[rev-vdW-DF2] substitutional zinc impurity on a host site 2.2 Å below the stepped (211) face of rhodium (remark: this method missed its lab check on pure metals): formation energy of substitutional Zn on the Rh site (referenced to the elemental solids) = -0.68 eV, segregation energy ΔE_seg referenced to a like site 4.5 Å beneath the surface (negative values favour this site) = -0.38 eV